Simulation summary

gaseous CrO2H(NMe2)⁺, doublet, rearranged, cation of: (dimethylamido)hydridodioxochromium by ωB97X-D3(BJ) => stockholder (Hirshfeld) charge on Cr 0.86 e, lowest Hirshfeld partial charge on any O atom -0.32 e, most positive O net atomic charge by Hirshfeld partitioning -0.23 e, Hirshfeld ρ_s(Cr) 1.92, lowest spin population on an individual oxygen atom from Hirshfeld analysis -0.17, highest Hirshfeld spin population among the oxygen atoms 0.02